Calculated properties

Calculations on an isolated system of one neutral sodium atom and one neutral hafnium atom (lowest-energy state found, with respect to the isolated atoms) with scalar-relativistic CCSD(T) (remark: not checked against measurements; lacks spin-orbit coupling, which matters here; less sure, as one determinant describes the pair poorly) yield an interaction energy at a separation of 2.4 Å of 0.765 eV and an interaction energy at a separation of 2.6 Å of 0.205 eV.

With r2SCAN with HSE06 band edges + a polaron self-interaction correction, we obtain for interstitial K in rutile TiO2 (P42/mnm) (remark: a lower state may be missing) a no-phonon line energy for hole trapping by the defect in charge state 0 of 3.18 eV, a dFC (hole capture, initial charge state 0) of 0.69 eV, a mean phonon energy ħω for hole capture at q = 0 of 80 meV, a lower-bound estimate of the Huang–Rhys parameter S for hole trapping in charge state 0 of 8.6, a classical barrier ΔEb for non-radiative hole capture in the 0 charge state of 2.26 eV and a photoluminescence linewidth at 300 K for recombination of a valence-band hole with the defect in charge state 0 of 0.58 eV.

Calculations on the gas-phase dissociation NCl2Br⁺ → NCl2 + Br⁺ with ωB97M-V//ωB97X-D3(BJ) (remark: not checked against measurements) yield a dissociation energy D_0 of 3.35 eV.

Calculations on a native O interstitial complexed with an Al-on-Ga substitution in Ga1 In1 O4 Zn1 (P2/m) (cation-ordered cell, minimum-energy defect configuration for every charge state) with DD-r2SCAN (remark: not checked against measurements) yield a P_min (q = +2, EF at VBM), lowest principal value of the elastic dipole tensor Pij (P > 0 for expansion) of 2.3 eV, an intermediate principal value of the elastic dipole tensor (positive = expansive) for charge state +2, Fermi level at the VBM of 14.9 eV and a largest elastic dipole eigenvalue at charge +2, Fermi energy at the valence-band maximum (positive if the lattice expands) of 21.3 eV.

Calculations on Al diffusing by the vacancy mechanism in B2 Ti1 (P6/mmm) (Ti-site species + V_Ti pair, chemical-potential range cut off by elemental precipitation or spontaneous vacancies, stability against other compounds not imposed) with RPBE on r2SCAN geometries (remark: the same calculation in r2SCAN missed its lab check; may not be converged with the cell's size; diffusion in real samples may be far faster) yield an Ea for diffusion, equilibrium cv, Ti-rich of 10.21 eV and an Ea for diffusion, equilibrium cv, B-rich of 7.10 eV.

Calculations on the reaction MoCl5 → MoCl5* (between the inhibitors) at a full inhibitor layer of methanethiol (bound by MeSH → CH3S* + ½ H2; 6.2 per nm²) on bare TiN(100) (1.78 nm² cell, gas at 10 Pa) with transition-state theory on r2SCAN+rVV10 (remark: not checked against measurements; from a constrained structure, not a true saddle; its electronic state is in doubt; the adsorbed precursor is ionized, so this holds only at about one per cell; the product can fall back, so it assumes a further step that takes 1 s; the top may be a constrained point on the way into the layer; with estimated vibrations) yield a log10 of the net rate per site in s⁻¹ at 250 °C, for this reaction in the absence of competing ones of 4.1, a log10 of the net rate per site in s⁻¹ at 400 °C, for this reaction in the absence of competing ones of 3.7 and a log10 of the net rate per site in s⁻¹ at 550 °C, for this reaction in the absence of competing ones of 0.5.

Calculations on Mo on Al's site at the coherent twin boundary on (111) in Al3Sc (Pm-3m) (a mirror twin) with r2SCAN (VASP) (remark: not checked against measurements) yield a segregation energy at the site closest to the fault plane (negative = bound) of -0.098 eV and a change in the fault energy per 1% of sites (of the Al sites, estimated for a dilute random solution) of -3.8 mJ/m².

Calculations on the gas-phase dissociation MoO2F2⁺ → MoOF2 + O⁺ with ωB97M-V//ωB97X-D3(BJ) (remark: not checked against measurements) yield a dissociation energy D_0 of 7.75 eV.